DFT results

Q: What does GGA-PBEsol give for Co2LaBaO5 in No. 123?
A: The N(E) within ~0.4 eV of EF is 0.764 states/eV per atom, the spin polarization P close to the Fermi level is -52.21 % and the largest on-site spin moment is 1.472 Bohr magnetons.

Task: estimate the HSEsol result for Sc4GeO8 in No. 12 (remark: doubtful).
Answer: harmonic average of the effective mass of holes over crystal directions 6.173 m_e

Task: estimate the DFT-LDA result for a (010) slab of HgCd2SeTe2 in No. 8 (film thickness 9.0 Å) (remark: doubtful: it includes the strain energy of another functional's geometry).
Answer: surface energy 0.32 J m⁻²

Q: What does BLYP give for La4InTe3 in I4/mmm?
A: The N(E) within ~0.2 eV of EF is 0.462 states/eV per atom.